Computed values

Calculations on the breaking of the Ge-O bond in a cluster model of GeO2, GeCl2(OH)-OGeH3, on reaction with HF2⁻ in the aqueous phase (explicit solvation by 3 further H2O, 1 mol dm⁻³ etchant, by an associative mechanism) with PBE0-D3(BJ)/SMD//B3LYP-D4 (remark: this method missed its lab check; the change with temperature is unreliable) yield a log10 k (Eyring, per bond, k in s⁻¹, 80 °C, 1 M etchant) of 5.3.

Calculations on near-interfacial V_N in an amorphous Al2O3/Si3N4 bilayer, both layers amorphous (d = 0.2 Å from interface 2 into a-Si3N4, first shell 2 Al / 2 Si) with HSE06 (remark: one site in one model; this method missed its lab check) yield a vertical charge transition level above the VBM of amorphous Si3N4 (charge 0 → -1) of 3.31 eV, an E(q = -1, geometry of q = 0) − E(q = -1, relaxed geometry) of 1.09 eV, a vertical charge transition level above the VBM of amorphous Si3N4 (charge -1 → 0) of 1.18 eV, an E(q = 0, geometry of q = -1) − E(q = 0, relaxed geometry) of 1.04 eV and a configuration-coordinate difference ΔQ between the 0 and -1 charge states of 2.1 amu^½ Å.